crystal, space group, system, method, ΔE_LDA vs. competing-phase mixture [meV atom⁻¹]
K2NaIF2, P4/mmm, compare: mixture, LDA against the same mixture, 17
scheelite-type NaIO4, -, compare: mixture, LDA against the same mixture, 139
alpha-MoSi2, -, compare: mixture, LDA against the same mixture, -187
rubidium bismuth titanium oxide RbBiTi2O6, R3m, compare: mixture, LDA against the same mixture, 40
yttrium actinium telluride YAc3Te6, R-3c, compare: mixture, LDA against the same mixture, 30
MgCN2, R-3m, compare: mixture, LDA against the same mixture, -318
titanium tantalum silicide Ti2Ta3Si3, P63/mcm, compare: mixture, LDA against the same mixture, 33
rubidium nickel oxide Rb9Ni8O17, Imm2, compare: mixture, LDA against the same mixture, 61
barium strontium vanadium oxide Ba2SrV2O8, R-3m, compare: mixture, LDA against the same mixture, 18